Ba1 Fe1 O6 Se1 [C2, #5], moments alternating up-down-up-down by LDA+U (remark: doubtful) → ΔE vs. the FM-start solution 47.48 meV per Fe atom
Cs1 Fe1 Li1 S2 [Cmme, #67], 120° spin-spiral state by DFT (PBEsol) (remark: doubtful) → ΔE vs. the FM-start solution 46.34 meV per Fe atom
Fe1 Pd1 Se4 [C2/m, #12], uud spin arrangement by r2SCAN+rVV10 (remark: doubtful) → ΔE vs. the FM-start solution 23.46 meV per Fe atom
Fe1 Mg1 Sn1 [P4/nmm, #129], AFM ↑↑↓↓ by BLYP (remark: doubtful) → ΔE vs. the FM-start solution 60.77 meV per Fe atom
As1 Fe1 Ni1 [P-62m, #189], 120° spin structure by WC (remark: doubtful) → ΔE vs. the FM-start solution -23.11 meV per Fe atom
D019 Fe3Ga, uud spin arrangement by HSE06 hybrid DFT (remark: doubtful) → ΔE vs. the FM-start solution 350.5 meV per Fe atom
Fe2 Hf1 [Fd-3m, #227], tetrahedral spin order by r2SCAN meta-GGA (remark: doubtful) → ΔE vs. the FM-start solution 274.0 meV per Fe atom
Ba2 Fe2 O5 [P4/mmm, #123], moments alternating up-down-up-down by PBEsol+U (remark: doubtful) → ΔE vs. the FM-start solution -222.2 meV per Fe atom
Ca1 Fe1 O6 Te1 [P312, #149], 120° spin-spiral state by B3PW91 (remark: doubtful) → ΔE vs. the FM-start solution 0.729 meV per Fe atom
Fe [Fm-3m], spins up-up-down-down by HSE06 hybrid DFT (remark: doubtful: it includes the strain energy of another functional's geometry) → ΔE vs. the FM-start solution 198.8 meV per Fe atom
Cl4 Fe1 Pd1 [I-4, #82], moments alternating up-down-up-down by HSE06 hybrid DFT (remark: doubtful) → ΔE vs. the FM-start solution -4.346 meV per Fe atom
Fe1 N1 Ti1 [P4/nmm, #129], AFM ↑↑↓↓ by HSE06 hybrid DFT (remark: doubtful) → ΔE vs. the FM-start solution 419.3 meV per Fe atom
Fe1 Pd1 Sb1 [P4/nmm, #129], AFM ↑↑↓↓ by r2SCAN meta-GGA (remark: doubtful) → ΔE vs. the FM-start solution 125.3 meV per Fe atom
Cu2FeSiS4 [Pmn21], spins up-up-down-down by TM (remark: doubtful) → ΔE vs. the FM-start solution -27.63 meV per Fe atom
Al1 Fe1 Ru2 [Fm-3m, #225], AFM ↑↑↓↓ by DFT (PBEsol) (remark: doubtful) → ΔE vs. the FM-start solution 83.11 meV per Fe atom
Fe1 Pd1 Pt4 [P4/mmm, #123], uud spin arrangement by r2SCAN meta-GGA (remark: doubtful) → ΔE vs. the FM-start solution 124.3 meV per Fe atom
Fe1 Ta1 Te2 [P3m1, #156], uud spin arrangement by HSEsol (remark: doubtful: it includes the strain energy of another functional's geometry) → ΔE vs. the FM-start solution -122.7 meV per Fe atom
B2 Fe1 Os2 Zr1 [Cmmm, #65], uud spin arrangement by HSE06 hybrid DFT (remark: doubtful) → ΔE vs. the FM-start solution 81.69 meV per Fe atom
Bi2 Fe1 [I4/mcm, #140], moments alternating up-down-up-down by r2SCAN meta-GGA (remark: doubtful) → ΔE vs. the FM-start solution 171.6 meV per Fe atom